Formula  Space group  Functional  Remark  Lowest q = 0 optical phonon frequency ν_opt (minus sign if imaginary) [1/cm]
Ga2Al3As4Sb  Imm2  PBEsol  -  49.50
Sn3TeSe8  R-3m, no. 166  rVV10  -  46.00
yttrium zirconium nitride (YZr2N3)  P-3m1, no. 164  PBEsol  -  144.2
intermetallic Ba2MgBi2  Ibam, no. 72  PET-MAD-S 1.6 (machine-learned potential)  -  44.34
zirconium molybdenum silicide (Zr2Mo3Si4)  P21/c, no. 14  MACE-MPA-0 (machine-learned potential)  -  83.32
ordered In0.6Al0.4P0.2As0.8  Imm2, no. 44  PBEsol  -  45.24
potassium chromium hydride (K3CrH6)  Fm-3m, no. 225  MACE-MPA-0 (machine-learned potential)  -  -126.9
Hf2N2Se  Immm  SevenNet-l3i5 (machine-learned potential)  -  25.63
MgNiSi  Pnma  PBEsol  -  114.5
calcium platinum silicide (CaPt3Si)  I4mm, no. 107  SevenNet-l3i5 (machine-learned potential)  -  72.31
SrLaAu3  Cmcm  PET-MAD-S 1.6 (machine-learned potential)  -  27.93
ordered W0.5Mo0.5Si  P4mm, no. 99  PBEsol  -  198.3
Ag2SnS2Se  Cmc21, no. 36  PET-MAD-S 1.6 (machine-learned potential)  -  17.90
cesium chromium selenide (CsCrSe2)  R-3m, no. 166  MACE-MPA-0 (machine-learned potential)  -  55.44
intermetallic Ru3Pt5  P4/mmm, no. 123  PBEsol  -  49.41
Pt2AuCu  P63/mmc  PET-MAD-S 1.6 (machine-learned potential)  -  24.10
strontium lead selenide (SrPbSe2)  P4/mmm, no. 123  PET-MAD-S 1.6 (machine-learned potential)  -  21.03
intermetallic LaAuCu2  R3m, no. 160  PBEsol  -  79.13
Ba2Sn3O8  C2/m  MACE-MPA-0 (machine-learned potential)  -  89.42
ordered W0.2Mo0.8Se2  Cm, no. 8  PET-OMat-S+D3(BJ) (machine-learned potential)  -  52.81
intermetallic Mg3PdCu  Cmcm, no. 63  PBEsol  -  57.38
intermetallic Sc3Pd2Zn  P4/mmm, no. 123  PET-MAD-S 1.6 (machine-learned potential)  -  80.49
intermetallic Pd5Al6  C2/m, no. 12  PBEsol  doubtful: it relaxed to a cell whose proportions differ from the given one's by over 8%  99.57
intermetallic Pd13Sn2  P-1, no. 2  PBEsol  -  82.17